Calculated properties

DD-r2SCAN gives tellurium substituting for oxygen (Te_O) in monoclinic HfO2 (on the O site with 4 Hf neighbours at a mean 2.20 Å, net spin 1 μB at charge +5 and 0 μB at charge +4, in a metastable form at charge +5) (remark: it has rearranged away from the named sites; one charge is never the lowest (negative U); an unsure charge correction) a trap level Et − Ev (5+/4+) of 1.12 eV and a trap depth Ec − Et (5+/4+) of 5.46 eV.
r²SCAN gives a Zn atom (bonded to 4 O; 3.49 Å from the defect) at an O vacancy (charge 0; the missing O was bonded to 1 In, 1 Ga and 1 Zn; nearest metals In at 1.4 Å, Ga at 1.4 Å, Zn at 2.6 Å, Zn at 3.4 Å and Zn at 3.5 Å) in low-density amorphous structure of InGaZnO4 at 5.24 grams per cubic centimetre (remark: not checked against measurements; a learned potential made the glass; with the core hole its sign may differ) an initial-state contribution to the Zn 1s binding energy shift from the average over Zn atoms in the defect-free film of 0.19 eV and an initial-state chemical shift of the Zn 1s XPS binding energy from the same atom's defect-free value of 0.12 eV.
RPBE//r2SCAN+rVV10 predicts that the etch step (*Si)2(*SiH)GeH + F2(g) → (*Si)(*SiH)GeHF + *SiF (F2 breaking the Ge-Si back bond; Ge in place of the reacting Si atom) on H-terminated Si(100)-(2×1), one H per dimer atom (1.18 nm² cell) (remark: not checked against measurements) has an energy of the product relative to the separated reactants of -5.26 eV.
HSE06 on r2SCAN geometries predicts that an O atom (bonded to 3 In; 2.63 Å from the defect) at interstitial H (charge -1; as H on metal; nearest metals In at 1.9 Å, In at 1.9 Å, In at 2.4 Å, Zn at 2.7 Å and In at 3.0 Å) in amorphous In-Ga-Zn-O (In:Ga:Zn = 10:1:1) (remark: such values missed their lab check; a learned potential made the glass; usually not the lowest form at this charge) has an electric quadrupole coupling constant C_Q of the O-17 nucleus of 4.75 MHz.
ωB97M-V//r2SCAN+rVV10 predicts that CoCp(CO)2 adsorbed on AlN(0001), with NH2 on three in four of the top Al atoms and NH3 on the rest (coverage 1.00 per nm², intact) (remark: not checked against measurements; the slab has an unscreened polarization field) has an adsorption energy (negative if bound) of -0.63 eV.
PW6B95-D3(BJ)//ωB97X-D3(BJ) gives the gas-phase ligand exchange Pt(acac)2 + Al(CH3)3 → Pt(acac)(CH3) + Al(acac)(CH3)2 (acac: acetylacetonate) (remark: not checked against measurements; DFT didn't confirm the whole path; part of the path wasn't followed, so the barrier may be higher) a ΔH‡(298 K) from separated reactants on the singlet surface of -19.9 kJ/mol.
PBEsol on rescaled r2SCAN geometries predicts that hydrogen at an interstitial site (H_i) in Pt (Fm-3m) (most stable site, H taken from H2 gas) (remark: run without spin, though r2SCAN would give the crystal moments) has a dissolution energy neglecting zero-point vibrations of 0.46 eV and a solution energy including r2SCAN zero-point energy of 0.48 eV.
rev-vdW-DF2 on r2SCAN+rVV10 geometries gives the reaction Zr-O + NH3 → Zr-NH2 + H-O of one molecule with one Zr-O bond in non-crystalline ZrO2 (at one 2.05 Å bond picked as typical, with the attacked Zr bonded to 7 O, and the leaving O to 3 Zr at angles of 98° and 140° to the bond) (remark: barely checked against measurements; a learned potential made the glass; other bonds change too; probably about 0.2 eV too low, to judge by coupled cluster on molecules; the search is unsure in glasses with a metal; the attacked bond doesn't fully break; includes a lasting rearrangement of the glass) a relative TS energy ΔETS (w.r.t. the gas-phase reactant and guest-free glass) of 2.56 eV.
RPBE//rev-vdW-DF2 gives the surface reaction SiF* + H* → HF* + Si* on the Si-terminated Mo3Si(110) surface an E_act vs. separately adsorbed reactants of 1.75 eV.
rev-vdW-DF2//r2SCAN+rVV10 predicts that the reaction [C4H9S]* + HfCl4 → Cl* + [C4H9S]HfCl3 at a full inhibitor layer of butanethiol (bound by BuSH → C4H9S* + H*; 5.1 per nm²), less one molecule per cell, on clean (001) surface of C54-TiSi2 (1.57 nm² cell) (remark: not checked against measurements; from a constrained structure, not a true saddle; the products lie above the transition state; the slab has a lower form; the top may be a constrained point on the way into the layer) has an ETS relative to the separated reactants of 0.03 eV.
ωB97X-D3(BJ) gives gaseous W(PF3)2 (name: bis(trifluorophosphine)tungsten) a stockholder (Hirshfeld) charge on W of 0.19 e, a Hirshfeld charge on each trifluorophosphine ligand of -0.09 e, an unpaired spin population on tungsten from Hirshfeld analysis of 1.81 and a Hirshfeld spin population on each trifluorophosphine ligand of 0.10.
r2SCAN+rVV10 gives a wurtzite Al0.75Sc0.25N(0001) film sandwiched between Ta-terminated TaN(111) electrodes under short-circuit conditions (8 cation planes thick, ordered alloy with zigzag chains of the rarer cation, rock-salt TaN strained to fit the film, abrupt single-domain model) (remark: the same calculation in HSE06 missed its lab check; an electrode reconstructed) an electron injection barrier at the electrode from which the polarization points away of 1.45 eV, an n-type Schottky barrier with polarisation pointing towards the interface of 1.70 eV, a p-type SBH (polarization away from the interface) of 2.66 eV and a hole Schottky barrier height with polarization pointing toward the interface of 2.42 eV.